Calculated properties

Zn₃CuNi₄ [I4/mmm, no. 139], (101) facet; RPBE (remark: on the Ni2CuZn side of (101), next to Ni); RPBE energy barrier for H₂ dissociation from the molecularly adsorbed state 0.03 eV; RPBE transition-state energy for H₂ dissociation -0.16 eV
Ga₁₁ZnCo₄ [P2/m, no. 10], (111) facet; RPBE (remark: on the CoGa2 side of (111), next to Co); RPBE energy barrier for H₂ dissociation from the molecularly adsorbed state 0.12 eV; RPBE transition-state energy for H₂ dissociation -0.35 eV; dissociative chemisorption energy of H₂ with fragments on neighbouring sites at the RPBE level -0.37 eV
MnP-type NiSi [Pnma], (111) surface; RPBE (remark: on (111), next to Ni); RPBE energy barrier for H₂ dissociation from the molecularly adsorbed state 0.23 eV; RPBE transition-state energy for H₂ dissociation -0.12 eV